Calculated properties

crystal  case  method  remark  result
silicon-I  As<sub>Si</sub>–F<sub>i</sub> complex, charge +1, spin 1/2, about Cs symmetry, nucleus: Si with 3 Si at 2.34 to 2.35 Å and 1 As at 2.39 Å, 3.44 Å from the atom with the most spin  HSE06  this charge is never the stable one; probably depends on the cell's size  atomic spin population (Voronoi partitioning) 0.022 electrons; N<sub>s</sub>↑ − N<sub>s</sub>↓ in the atom's PAW sphere 0.002 electrons; atomic p spin population ρ<sub>p</sub> (PAW sphere) -0.001 electrons; d-orbital spin population in the atom's PAW sphere 0.002 electrons
4H-silicon carbide  B<sub>C</sub>–B<sub>C</sub> complex, 4H polytype, charge +1, spin 1/2, on the quasi-cubic site of C and the quasi-cubic site of C, about C1 symmetry, nucleus: Si with 3 C at 1.88 to 1.89 Å and 1 B at 1.97 Å, 1.97 Å from the atom with the most spin  PBEsol on HSE06 geometries  probably depends on the cell's size  atomic spin population (Voronoi partitioning) 0.020 electrons